{"compound": "Sc2S0.35Se2.65", "space_group": "Fddd", "system": "random solid solution", "method": "r²SCAN", "heat of formation [eV/atom]": -1.99}
{"compound": "zero-dimensional perovskite Br6Cs4Pb", "space_group": "R-3c", "method": "r²SCAN+rVV10", "heat of formation [eV/atom]": -1.80}
{"compound": "Gd2ZnO4", "space_group": "C2/m", "method": "r²SCAN", "heat of formation [eV/atom]": -3.07}
{"compound": "nickel iron palladium oxide Ni2FePdO6", "space_group": "R3", "method": "r²SCAN", "heat of formation [eV/atom]": -1.05}
{"compound": "In0.889Al0.111Sb", "space_group": "F-43m", "system": "random alloy", "method": "r²SCAN+rVV10", "heat of formation [eV/atom]": -0.20}
{"compound": "barium tin sulfide Ba2SnS4", "space_group": "P2_1/c", "method": "r²SCAN+rVV10", "heat of formation [eV/atom]": -1.71}
{"compound": "Ni3Ge0.5Ga0.5", "space_group": "Pm-3m", "system": "random alloy", "method": "r²SCAN", "heat of formation [eV/atom]": -0.26}
{"compound": "LuV0.75P0.25O4", "space_group": "I4_1/amd", "system": "random solid solution", "method": "r²SCAN", "heat of formation [eV/atom]": -3.25}
{"compound": "strontium platinum nitride Sr6PtN", "space_group": "C2/m", "method": "r²SCAN+rVV10", "heat of formation [eV/atom]": -0.47}
{"compound": "Ag0.2Cu1.8ZnSnS4", "space_group": "I-42m", "system": "random solid solution", "method": "r²SCAN", "heat of formation [eV/atom]": -0.56}
{"compound": "TiCu0.5Ir0.5Si", "space_group": "Pnma", "system": "random solid solution", "method": "r²SCAN", "heat of formation [eV/atom]": -0.82}
{"compound": "MnNb2S6", "space_group": "C2/m", "method": "r²SCAN+rVV10", "heat of formation [eV/atom]": -1.03}